## *CH₂N → *CH₂ + *N over Ru(10-11)
r2SCAN+rVV10//rev-vdW-DF2 results
remark: not checked against measurements
Δ_rE for separately adsorbed species: -0.62 eV

## *C₂H₅ → *CH₃CH + *H over Mo(111)
RPBE//rev-vdW-DF2 results
remark: not checked against measurements
Δ_rE for separately adsorbed species: -0.07 eV

## amorphous HfO2 with 6.7 OH per nm², reaction [C6H5N]H* + Hf(NEtMe)4 → [C6H5N]Hf(NEtMe)3* + HNEtMe (Hf(NEtMe)4 = tetrakis(ethylmethylamido)hafnium) at a full inhibitor layer of aniline (bound by aniline + OH* → C6H6N* + H2O; 4.2 per nm²), 1.19 nm² cell
ωB97M-V//r2SCAN+rVV10 results
remark: not checked against measurements; one patch of a glass that a learned potential made
adsorbed-product state energy with respect to the isolated reactants: 1.07 eV
reaction energy from the separated reactants to the separated products: 0.78 eV

## RhSi(011) surface process RhF₆* + SiH₃* → RhF₅* + SiH₃F* (terminating layer Si, MnP-type crystal, axis order b < a < c)
r2SCAN+rVV10//rev-vdW-DF2 results
remark: this method puts whole depositions too far uphill
Δ_rE for separately adsorbed species: -2.05 eV

## surface decomposition of MoOI₄* to MoI₄* + O* on the Si termination of tetragonal-phase MoSi₂(112)
optB88-vdW//rev-vdW-DF2 results
remark: this method puts whole depositions too far uphill; the surface itself rearranges
Δ_rE for separately adsorbed species: -0.21 eV

## the reaction IrH(PF3)2* → Ir(PF3)2* + H* on Ir(111)
RPBE//rev-vdW-DF2 results
remark: this method puts whole depositions too far uphill
Δ_rE for separately adsorbed species: 0.07 eV

## cleavage of chlorine from surface-bound Ta(CH₃)₂Cl₂, with Ta(CH₃)₂Cl and Cl both staying adsorbed, on Al₃Ta(110) terminated by aluminum
optB88-vdW//rev-vdW-DF2 results
remark: this method puts whole depositions too far uphill
Δ_rE for separately adsorbed species: 0.25 eV

## OH-terminated amorphous SiO₂ (4.1 OH nm⁻²), reaction [C4H7O2]* + Hf(NMe2)4 → NMe2* + [C4H7O2]Hf(NMe2)3 (Hf(NMe2)4 = tetrakis(dimethylamido)hafnium) at a full inhibitor layer of butanoic acid (bound by nPrCOOH + OH* → C4H7O2* + H2O; 3.4 per nm²), supercell area of 1.45 nm²
rev-vdW-DF2//r2SCAN+rVV10 results
remark: not checked against measurements; one patch of a glass that a learned potential made; the slab has a lower form
adsorbed-product state energy with respect to the isolated reactants: -1.55 eV